crystal; system; theory; remark; result
4H-SiC(000-1) with one H on each top C atom; etch step (*Si)3CH + F(g) → (*Si)3C• + HF(g) (F• taking H), 0.98 nm² cell; RPBE//r²SCAN+rVV10; "not checked against measurements; on the hexagonally stacked one of this polytype's two terraces; the gas has taken charge in one state, which semilocal DFT tends to put too low"; ΔE_ads before reaction (negative if bound) -1.65 eV
SiO2(101) (α-cristobalite, 4.9 single silanols/nm²); reaction O-H* + Ta(OEt)5 → O-Ta(OEt)4* + EtOH (first ligand exchange), 1.63 nm² cell; HSE06-D3(BJ)//r²SCAN+rVV10; not checked against measurements; "ΔE_ads of the pre-reaction complex (negative when bound) -1.64 eV; E(separated products) − E(separated reactants) -1.08 eV; E(separated products) − E(separated reactants) at the best site found -1.49 eV; reaction energy from isolated reactants to adsorbed products (before desorption) -2.09 eV; gaseous product desorption energy 1.01 eV"
(111)-oriented germanium in which every top surface atom carries one H atom; etch step (*Ge)SiBr3 + HCl(g) → *GeH + SiBr3Cl(g) (HCl breaking the last Si-Ge back bond), 1.25 nm² cell; HSE06-D3(BJ)//r²SCAN+rVV10; not checked against measurements; "ΔE_ads prior to reaction (< 0 when bound) -0.26 eV; E(separated products) − E(separated reactants) 0.14 eV; reaction energy from separated reactants to adsorbed products -0.36 eV; desorption energy of the gas-phase product 0.50 eV"
β-Si3N4(0001) terminated with 6.0 NH2 and 6.0 NH groups per nm²; reaction N-H* + Ge(NMe2)4 → N-Ge(NMe2)3* + HNMe2 (first ligand exchange), 1.50 nm² cell; HSE06-D3(BJ)//r²SCAN+rVV10 with a ωB97M-V cluster correction; not checked against measurements; "ΔE_ads of the pre-reaction complex (negative when bound) -0.77 eV; E(separated products) − E(separated reactants) -0.38 eV; reaction energy from isolated reactants to adsorbed products (before desorption) -0.85 eV; gaseous product desorption energy 0.47 eV"
pristine InP(110) surface; "etch step *InBr + Br2(g) → *InBr-Br + Br (on 1 P), where Br is shared with In (Br2 splitting its Br-Br bond; once the site has reacted with 1 Br2), 1.47 nm² cell"; rev-vdW-DF2//r²SCAN+rVV10; not checked against measurements; "ΔE_ads before reaction (negative if bound) -0.98 eV; ΔE from the separated reactants to the product -1.74 eV"
2×1-reconstructed Si(100) surface with each dimer atom capped by a single hydrogen atom; reaction Si-H* + PCl3 → Si-PCl2* + HCl (ligand exchange on a hydrogen-ended surface), 1.18 nm² cell; HSE06-D3(BJ)//r²SCAN+rVV10; not checked against measurements; "ΔE_ads of the pre-reaction complex (negative when bound) -0.44 eV; E(separated products) − E(separated reactants) -0.36 eV; reaction energy from isolated reactants to adsorbed products (before desorption) -0.54 eV; gaseous product desorption energy 0.18 eV"
hydrogen-terminated diamond(100) (2×1), a single H on every dimer atom; etch step (*C)2(*CH)CH + I(g) → (*C)2(*CH)C• + HI(g) (I• taking H), 1.01 nm² cell; HSE06-D3(BJ)//r²SCAN+rVV10 with a CCSD(T) cluster correction; "not checked against measurements; the gas has taken charge in one state, which semilocal DFT tends to put too low; without the halogen atom's spin-orbit coupling"; ΔE_ads before reaction (negative if bound) -0.36 eV
Si0.5Ge0.5(100)-2×1 with one H saturating the dangling bond of each dimer atom; etch step (*Ge)(*Si)(*SiH)Ge(OH) + H2O(g) → (*Ge)(*SiH)Ge(OH)2 + *SiH (H2O breaking the Ge-Si back bond), at the Ge that starts bonded to O at 1.81, Si at 2.40, Si at 2.48 and Ge at 2.45 Å, whose 2.40 Å bond breaks, 1.22 nm² cell; HSE06-D3(BJ)//r²SCAN+rVV10; "not checked against measurements; one random arrangement of the alloy"; "ΔE_ads prior to reaction (< 0 when bound) -0.45 eV; reaction energy ΔEr (product relative to isolated reactants) 0.43 eV"